DFT results

- diffusion of the interstitial F along the Σ9 (221)[1-10] symmetric tilt grain boundary in CsCl-type RuAl: RPBE (remark: not checked against measurements) E_seg relative to the same defect in bulk RuAl (negative = bound) -2.50 eV